[ωB97X-D3(BJ)] gas-phase abstraction Co(tmeda)Cl2 + H → Co(CH3N(CH2)CH2CH2N(CH3)CH3)Cl2 + H2, tmeda: tetramethylethylenediamine (remark: spin-contaminated): reaction entropy at 298 K and 1 bar = 9.7 J/(mol K), zero-point contribution to the reaction enthalpy = -5.8 kJ/mol
[ωB97M-V/SMD//B3LYP-D4] aqueous cleavage of the Si-O bond of SiF2-O in the ring SiF2O(SiH2O) (a cluster model of strained SiO2) by water, microsolvated by 3 additional waters, in pure water, associative channel (remark: this method missed its lab check): electronic energy of the reactant complex relative to the separated reactants = -16.4 kJ/mol, electronic energy of the first intermediate relative to the separated reactants (adduct) = -76.7 kJ/mol, electronic energy of the second transition state relative to the separated reactants (H transfer) = -74.3 kJ/mol, electronic energy of the second intermediate relative to the separated reactants (adduct) = -92.0 kJ/mol, electronic energy of the third transition state relative to the separated reactants (Si-O breaks and H transfer) = -87.5 kJ/mol, electronic energy of the product complex relative to the separated reactants = -158.6 kJ/mol
[optB88-vdW//rev-vdW-DF2] the reaction CHC* + O* → C2* + OH* on Ru(0001) (remark: the same calculation in rev-vdW-DF2 missed its lab check): activation barrier from the separately adsorbed reactants = 2.15 eV
[LAK + Boltzmann transport with a constant relaxation time] YRuB₂ (Pnma), relaxed using the r2SCAN functional, b the shortest axis and c the longest (remark: the same calculation in r2SCAN missed its lab check on Hall coefficients for a constant mean free path): ordinary weak-field Hall coefficient at 295 K (negative if electron-like) (field along a) = 5.45 ×10⁻¹⁰ m³/C, ordinary weak-field Hall coefficient at 295 K (negative if electron-like) (field along b) = 7.19 ×10⁻¹⁰ m³/C, ordinary weak-field Hall coefficient at 295 K (negative if electron-like) (field along c) = 6.04 ×10⁻¹⁰ m³/C, ordinary weak-field Hall coefficient at 295 K (negative if electron-like) (averaged over directions) = 6.23 ×10⁻¹⁰ m³/C
[r2SCAN] C at the Σ19 (116)[1-10] symmetric tilt grain boundary in bcc Mo, one segregated atom for every 0.61 nm² of boundary (remark: only its sign was checked against measurements): Rice-Wang change in the work of separation per solute atom (negative if embrittling) (solute at its most stable site on either fracture surface) = -0.20 eV, change in the work of separation per area (solute at its most stable site on either fracture surface) = -0.05 J/m²
[rev-vdW-DF2] gaseous Ga(C8H19Sb)(tBu)3 (C8H19Sb has SMILES C[CH2][Sb]([CH2]C)[C](C)(C)C), from the crystal with space group P21/c, 4 formula units per primitive cell: dipole moment = 4.30 D, mean Ga-C bond length = 2.057 Å, mean Ga-Sb bond length = 2.941 Å
[r²SCAN+rVV10] adsorbed N₂O on CH₃-terminated amorphous SiO₂, with 4.1 CH₃ per nm² bonded to surface Si, 0.69 intact molecules per nm² (remark: one small patch, and a learned potential made the glass): net Bader charge on the adsorbate = -0.01 e, vacuum level shift on adsorption = 0.04 eV
[r²SCAN+rVV10//rev-vdW-DF2] reaction NiCp2* → Ni(Cp)* + (Cp)* on Ni-terminated δ-Ni2Si(100) (axes b < a < c) precovered with 6.4 CH3 per nm², 1.57 nm² surface supercell (remark: the same calculation in rev-vdW-DF2 missed its lab check on clean surfaces' barriers; a lower path may have been missed; DFT didn't follow the whole path): activation barrier from the adsorbed reactant = 1.49 eV, energy of the transition state relative to the gas-phase reactant = 0.78 eV
[HSE06+rVV10 on r²SCAN+rVV10 geometries] one antimony atom on an unsupported 1T-phase HfSe₂ monolayer with one selenium vacancy on the upper side (remark: not checked against measurements; may not be converged): barrier to pass through the sheet from where it lands (from above) = 4.04 eV, barrier to pass through the sheet from where it lands (from below) = 1.04 eV
[r2SCAN] amorphous In-Ga-Zn oxide (In:Ga:Zn = 2:1:1), H atom (neighbours Ga at 1.67 Å (which has 4 O), Zn at 1.78 Å (3 O); nearest O at 2.58 and 2.62 Å) at an O vacancy holding one H (charge +1; as H on metal; the missing O was bonded to 2 Ga and 1 Zn; nearest metals Ga at 1.9 Å, Zn at 1.9 Å, Ga at 2.4 Å, Ga at 2.4 Å and Ga at 3.4 Å) (remark: such values missed their lab check, which had only other elements; a learned potential made the glass): quadrupole coupling C_Q of ²H = 0.071 MHz, field-gradient asymmetry η = 0.15
[RPBE//r²SCAN+rVV10] Si(111), with one H on each top Si atom, etch step (*Si)GeI3 + HF(g) → *SiH + GeI3F(g) (HF breaking the last Ge-Si back bond), 1.15 nm² cell (remark: not checked against measurements): adsorption energy before reaction (negative if bound) = -0.05 eV, reaction energy (from the separated reactants to the separated products) = -0.54 eV, reaction energy (from the separated reactants to the adsorbed products, before desorption) = -0.33 eV, desorption energy of the gaseous product = -0.22 eV
[optB88-vdW//rev-vdW-DF2] CF₃C(O)O* → CF₂C(O)O* + F* on Ir(111) (remark: the same calculation in rev-vdW-DF2 missed its lab check; the barrier may be too low, as DFT didn't follow the whole path): activation barrier from the adsorbed reactant = 1.39 eV
[LAK on r²SCAN geometries] am-InGaZnO₄, O atom (bonded to 2 In and 1 Zn at 1.94 to 2.13 Å), pristine, quenched model 2 (remark: such values missed their lab check; a learned potential made the glass): quadrupole coupling C_Q of ¹⁷O = 5.00 MHz
[HSE06 on r²SCAN geometries] amorphous ternary oxide containing indium and zinc in a mole ratio of 1 to 2, O atom (neighbours Zn at 2.04 Å (which has 5 O), In at 2.10 Å (5 O), In at 2.15 Å (6 O); 3.18 Å from the defect) at an O vacancy (charge +1; the missing O was bonded to 2 In and 1 Zn; nearest metals Zn at 1.7 Å, In at 2.1 Å, In at 2.1 Å, Zn at 2.9 Å and Zn at 3.2 Å) (remark: a learned potential made the glass; this form is never the stable one in HSE06): net s spin on the atom (in its PAW sphere) = 0.004 electrons, net p spin on the atom (in its PAW sphere) = 0.068 electrons
[transition-state theory on rev-vdW-DF2//r²SCAN+rVV10] amorphous HfO₂ surface with an OH density of 6.7 nm⁻², reaction O-H* + Hf(MeCp)2Me(OMe) → O-Hf(MeCp)2Me* + MeOH (Hf(MeCp)2Me(OMe) = methoxo(methyl)bis(methylcyclopentadienyl)hafnium) at a full inhibitor layer of butanethiol (bound by BuSH + OH* → C4H9S* + H2O; 3.3 per nm²), less one molecule per cell,, 1.19 nm² supercell, gas pressure 10 Pa (remark: not checked against measurements; one patch of a glass that a learned potential made; with estimated vibrations): log10 of the net rate per site in s⁻¹, ignoring competing reactions (150 °C) = -1.3, log10 of the net rate per site in s⁻¹, ignoring competing reactions (250 °C) = -1.7, log10 of the net rate per site in s⁻¹, ignoring competing reactions (350 °C) = -2.1
[ωB97X-D3(BJ)] gaseous SiF2BrI⁻, doublet, anion of: bromodifluoroiodosilane: Hirshfeld spin population on the Br atom = 0.20, Hirshfeld spin population on the I atom = 0.29